Computed values

CuSn2 (Fm-3m), on the lattice of IrSn2; HSE; lowest optical phonon frequency at Γ (imaginary shown as negative) 123.0 cm-1
Zn3Pb3Se5Te (P3m1), on the lattice of Zn3Hg3Se5Te; GGA-PBEsol; lowest optical phonon frequency at Γ (imaginary shown as negative) -39.89 cm-1
Pt4Rh6LiAu (I4/mmm); GGA-PBEsol; lowest optical phonon frequency at Γ (imaginary shown as negative) 69.31 cm-1
AlAsSiSe (P3m1), +2% uniaxial strain along [11-20]; HSE06+D3; lowest optical phonon frequency at Γ (imaginary shown as negative) 68.34 cm-1
Cu3Zn2Al (Cmmm), on the lattice of Au3Zn2Al; HSE; lowest optical phonon frequency at Γ (imaginary shown as negative) 23.61 cm-1
TiZnIn2 (P4/mmm); PET-OMAD-S (machine-learned potential); lowest optical phonon frequency at Γ (imaginary shown as negative) 97.16 cm-1
SrAuF5 (P-1); GGA-PBEsol (remark: doubtful); lowest optical phonon frequency at Γ (imaginary shown as negative) 37.44 cm-1
ZnWO4 (P2/c), +2% uniaxial strain along [010]; MACE-MPA-0+D3(BJ) (machine-learned potential); lowest optical phonon frequency at Γ (imaginary shown as negative) 98.47 cm-1